We ran DFT-HSE06 on MgSe2 [Pnnm] and found that its computed least direct gap is 2.18 eV.
When rhombohedral Zr4O3 [R-3m] is calculated with DFT-r2SCAN, the net magnetic moment is 0.00 μB/atom.
When trigonal Li2CdTe2 [P3m1] is calculated with r²SCAN+rVV10, the volume is 26.1 Å³/atom.
When Ca2LaMg2Si2O8(AsO4) [I41/acd] is calculated with DFT-r2SCAN, the net magnetic moment is 0.00 μB/atom.
When the tetragonal CaBeC (001) surface [P4/nmm] is calculated with DFT-r2SCAN, the work function is 2.85 eV.
When cubic Y3Al [Pm-3m] is calculated with DFT-r2SCAN, the density is 4.43 g/cm³, the energy above competing phases is 64 meV/atom, the cohesive energy is 4.18 eV/atom and the states at Fermi level is 0.79 per eV per atom.
When monoclinic AgHgVO4 [C2/c] is calculated with DFT-HSE06, the computed least direct gap is 2.90 eV and the computed band gap with spin-orbit coupling is 2.88 eV.
We ran RPBE on the tetragonal V8Si8As7Te (001) surface [P4mm] (slab: large) and found that its adsorption energy of H by RPBE is 0.03 eV, its adsorption energy of OH by RPBE is 0.35 eV and its adsorption energy of H less that of OH by RPBE is -0.33 eV.
We ran r²SCAN+rVV10 on the (21-1) surface of CdBe4Te5 [C2] and found that its surface energy is 0.50 J/m2.
When monoclinic KNaBiCu4O8 [Pc] is calculated with DFT-r2SCAN, the density is 5.36 g/cm³, the cohesive energy is 3.84 eV/atom and the states at Fermi level is 0.121 per eV per atom.
When cubic Hf3W3N [Fd-3m] is calculated with DFT-r2SCAN, the density is 15.78 g/cm³, the energy above competing phases is 70 meV/atom, the cohesive energy is 7.44 eV/atom and the states at Fermi level is 0.74 per eV per atom.
We ran DFT-r2SCAN on the hexagonal Sc2Zr2Mn3Fe3Ru2 (10-10) surface [P-6m2] and found that its surface energy is 1.89 J/m2.